Calculated properties

According to WC, monoclinic NiP2 (C2/c) (remark: doubtful) has a calculated band gap of 0.4 eV. In the lab, NiP2 (C2/c) shows a band gap of 0.5 eV (monoclinic, polycrystal, thermal gap, extrapolated to 0 K, resistivity versus temperature). According to PBE, Cs2HgSe (Pm-3m) has a formation energy of -0.7 eV per atom.